Simulation summary

With rev-vdW-DF2, we obtain for the band of the C-H stretch of CH3 bonded to three Mo (the higher in wavenumber of 2 such; one mode per cell) at the reacting site after the step Pt(MeCp)Me3 → Pt(MeCp)Me2* + Me* on clean Mo(110) (simulation cell of 1.1 nm²) (remark: such values missed their lab check in r2SCAN+rVV10; other bonds also changed, which the equation doesn't show; the product may have lower forms) a harmonic wavenumber of 2853 cm-1.
With RPBE at r²SCAN's lattice, we obtain for C on O's site next to Y on Zr's site in monoclinic ZrO2 (P21/c) (charge -1, at a 4-fold site of O, C1 symmetry, local vibrational mode: the only one, an asymmetric Zr-C-Zr stretch) (remark: its lab check passed, but had no case like this; may lie within the host's longitudinal optical band) a harmonic wavenumber of 821 cm-1.
With RPBE at r²SCAN's lattice, we obtain for B on Ga's site next to S on N's site in wurtzite GaN (P63mc) (charge +1, Cs symmetry, local vibrational mode: the 2nd highest of 8) a harmonic wavenumber of 807 cm-1.
Calculations on the band of the bend of OH bonded to Si (one mode per cell) at the reacting site after the step O-H* + Hf(NEtMe)4 → O-Hf(NEtMe)3* + HNEtMe on fully passivated Si(100)-2×1 with one OH on each dimer atom along one side of the row and one H on each along the other (simulation cell of 1.2 nm²) with r²SCAN+rVV10 (remark: the product may have lower forms) yield a harmonic wavenumber of 1091 cm-1 and a harmonic wavenumber with D in place of H of 784 cm-1.
Calculations on the band of the bend of NH bonded to three Al (the higher in wavenumber of 2 such; one mode per cell) at the reacting site before the step O-H* + HfCl4 → O-HfCl3* + HCl on AlN(10-10), with one OH on each top Al and one H on each top N (0.9 nm² cell) with HSE06-D3(BJ) yield a harmonic wavenumber of 1004 cm-1.
With PBEsol, we obtain for the band of the antisymmetric Hf-N stretch of N bonded to two C and Hf (mixed with the rock of CH3 bonded to N; symmetric N-C stretch of CH3 bonded to N; one mode per cell) at the reacting site after the step S-H* + Hf(NMe2)4 → S-Hf(NMe2)3* + HNMe2 on fully passivated Ge(100)-2×1 with one SH on each dimer atom along one side of the row and one H on each along the other (simulation cell of 1.3 nm²) (remark: the product may have lower forms) a harmonic wavenumber of 531 cm-1.
Calculations on a hydrogen interstitial defect neighboring a beryllium vacancy defect in wurtzite BeO (P6<sub>3</sub>mc) (charge -1, Cs symmetry, local vibrational mode: the 3rd highest of 3, a bend or wag of H across its bond to O) with r2SCAN (remark: its lab check passed, but had no case like this; may lie within the host's longitudinal optical band) yield a harmonic wavenumber of 1103 cm-1.
Calculations on P on In's site next to Se on P's site in zinc-blende InP (F-43m) (charge +1, C3v symmetry, local vibrational mode: the highest of 5, 2-fold degenerate) with HSE06 at r²SCAN's lattice yield a harmonic wavenumber (64-site cell, one k-point) of 403 cm-1.
With r²SCAN+rVV10, we obtain for the band of the in-plane vibration of H bonded to three Ru (the 3rd highest in wavenumber of 3 such; 2 modes per cell) at the reacting site after the step SiH2Cl* → SiH2* + Cl* (earlier: SiH2Cl2 dissociates at its bond to Cl) on clean Ru(0001) (simulation cell of 1.0 nm²) (remark: such values missed their lab check in r2SCAN+rVV10; two H had left the Si atom beforehand, which the equation doesn't show; the product may have lower forms) a harmonic wavenumber (intensity-weighted mean) of 768 cm-1 and a harmonic wavenumber with D in place of H of 543 cm-1.
Calculations on the band of the bend of OH bonded to two Al (mixed with the Al-O stretch of OH bonded to two Al; the 3rd highest in wavenumber of 4 such; 2 modes per cell) at the reacting site after the step O-H* + Hf(MeCp)2Me(OMe) → O-Hf(MeCp)2(OMe)* + CH4 on hydroxylated α-Al2O3(0001), with 15.3 bridging OH per nm² (1.4 nm² cell) with PBEsol (remark: such values missed their lab check in r2SCAN+rVV10; the product may have lower forms; less sure, as it couples to atoms that were held) yield a harmonic wavenumber (intensity-weighted mean) of 685 cm-1.
Calculations on the band of the rock of CH3 bonded to C (mixed with the twist of CH2 bonded to C and Si; one mode per cell) at the reacting site after the step N-H* + Si(nPr)(OMe)3 → N-Si(nPr)(OMe)2* + MeOH on β-Si3N4(0001) with 6.0 NH2 and 6.0 NH per nm² (1.5 nm² cell) with r²SCAN+rVV10 (remark: such values missed their lab check in r2SCAN+rVV10; the product may have lower forms) yield a harmonic wavenumber of 1235 cm-1 and a harmonic wavenumber with D in place of H of 1004 cm-1.
With r²SCAN+rVV10, we obtain for the band of the O-H stretch of hydrogen-bonded OH bonded to two Hf (the higher in wavenumber of 2 such; one mode per cell) at the reacting site after the step O-H* + MoOCl4 → O-MoOCl3* + HCl on hydroxylated monoclinic HfO2(-111), with 2.3 terminal OH and 2.3 bridging OH per nm² (1.3 nm² cell) (remark: such values missed their lab check in r2SCAN+rVV10; other bonds also changed, which the equation doesn't show; the product may have lower forms) a harmonic wavenumber of 3447 cm-1 and a harmonic wavenumber with D in place of H of 2511 cm-1.
With HSE06 at r²SCAN's lattice, we obtain for a lithium interstitial defect neighboring silver substituting for zinc in B4 ZnO (charge 0, Cs symmetry, local vibrational mode: the highest of 6) (remark: its lab check passed, but had no case like this) a harmonic wavenumber of 724 cm-1.
With rev-vdW-DF2, we obtain for the band of the bend of OH bonded to Hf and Si (mixed with the Si-O stretch of OH bonded to Si; bend of OH bonded to Si; 2 modes per cell) at the reacting site before the step Hf-O-H* + Ti(OMe)4 → Hf-O-Ti(OMe)3* + MeOH (earlier: HfCl4 binds at O-H and loses Cl as HCl, then H2O replaces the grafted group's Cl with OH, releasing HCl (three times)) on α-cristobalite SiO<sub>2</sub>(101) surface with 4.9 single silanol groups per nm² (simulation cell of 1.6 nm²) (remark: such values missed their lab check in r2SCAN+rVV10) a harmonic wavenumber (intensity-weighted mean) of 981 cm-1.
Calculations on the band of the scissor of CH2 bonded to C and Zn (one mode per cell) at the reacting site after the step ZnEt2 → ZnEt* + Et* on clean Rh(111) (simulation cell of 1.0 nm²) with r²SCAN+rVV10 (remark: such values missed their lab check in r2SCAN+rVV10; the product may have lower forms) yield a harmonic wavenumber of 1436 cm-1.
Calculations on the band of the torsion of OH bonded to Si (mixed with the motion of the slab's own bonds; 2 modes per cell) at the reacting site before the step O-H* + MoO2Cl2 → O-MoO2Cl* + HCl on 4H-SiC(0001) surface with each topmost Si atom terminated by one OH group (simulation cell of 1.0 nm²) with PBEsol (remark: an idealized termination; less sure, as it couples to atoms that were held) yield a harmonic wavenumber (intensity-weighted mean) of 631 cm-1.
With rev-vdW-DF2, we obtain for the band of the twist of SiH2 bonded to N and O (mixed with the C-C stretch of CH3 bonded to C; one mode per cell) at the reacting site before the step O-H* + O-SiH2(NHtBu)* → (O)2SiH2* + tBuNH2 (earlier: SiH2(NHtBu)2 binds at O-H and loses NHtBu as tBuNH2) on a-InGaZnO<sub>4</sub> (6.9 OH/nm²) (simulation cell of 1.2 nm²) (remark: such values missed their lab check in r2SCAN+rVV10; one small patch, and a learned potential made the glass) a harmonic wavenumber of 782 cm-1.
With r2SCAN, we obtain for aluminum substituting for zinc neighboring aluminum substituting for zinc in cubic ZnTe (F-43m) (charge 0, Cs symmetry, local vibrational mode: the 4th highest of 5) a harmonic wavenumber of 267 cm-1.
With PBEsol, we obtain for the band of the O-H stretch of weakly hydrogen-bonded OH bonded to Ga (one mode per cell) at the reacting site after the step O-H* + SiMe3(NMe2) → O-SiMe3* + HNMe2 on OH/H-terminated GaAs(110) (one OH on each surface Ga, one H on each surface As) (simulation cell of 1.4 nm²) (remark: the product may have lower forms) a harmonic wavenumber of 3637 cm-1.
Calculations on the band of the umbrella of CH3 bonded to Ir (one mode per cell) at the reacting site before the step Me* + H* → CH4 (earlier: CH4 dissociates at a bond to H) on clean Ir(111) (simulation cell of 1.0 nm²) with PBEsol (remark: such values missed their lab check in r2SCAN+rVV10) yield a harmonic wavenumber of 1148 cm-1.
Calculations on the band of the symmetric Co-N stretch of NH bonded to C and two Co (mixed with the motion of the slab's own bonds; one mode per cell) at the reacting site after the step aniline → NHPh* + H* (aniline dissociates at a bond to H) on clean Co(0001) (simulation cell of 0.8 nm²) with PBEsol (remark: such values missed their lab check in r2SCAN+rVV10; the product may have lower forms) yield a harmonic wavenumber of 349 cm-1.
Calculations on an oxygen interstitial defect neighboring boron substituting for germanium in zinc-blende SiGe (an ordered alloy, charge -1, Cs symmetry, local vibrational mode: the 10th highest of 11, in a phonon gap) with r2SCAN (remark: its lab check passed, but had no case like this) yield a harmonic wavenumber of 289 cm-1, a harmonic wavenumber (¹⁸O in place of ¹⁶O at the defect's O) of 288 cm-1, a harmonic wavenumber (¹⁰B in place of ¹¹B at the defect's B) of 290 cm-1 and a harmonic wavenumber (³⁰Si in place of ²⁸Si at a Si 2.11 Å from the defect's B) of 286 cm-1.
Calculations on tellurium substituting for phosphorus neighboring silicon substituting for gallium in 3C-GaP (charge 0, C3v symmetry, local vibrational mode: the 3rd highest of 3, mostly of atoms other than the defect's Si, in a phonon gap) with r2SCAN (remark: its lab check passed, but had no case like this) yield a harmonic wavenumber of 310 cm-1, a harmonic wavenumber (64-site cell, one k-point) of 305 cm-1 and a harmonic wavenumber (³⁰Si in place of ²⁸Si at the defect's Si) of 309 cm-1.
Calculations on the band of the antisymmetric La-O stretch of O bonded to three La and Si (mixed with the skeletal bend at Si bonded to three C and O; skeletal bend at La bonded to six O; one mode per cell) at the reacting site after the step O-H* + SiMe3(NMe2) → O-SiMe3* + HNMe2 on hydroxylated h-La<sub>2</sub>O<sub>3</sub>(0001) slab carrying 10.0 OH groups per nm² (simulation cell of 1.2 nm²) with PBEsol (remark: such values missed their lab check in r2SCAN+rVV10; one of several forms of this termination; the product may have lower forms; less sure, as it couples to atoms that were held) yield a harmonic wavenumber of 303 cm-1.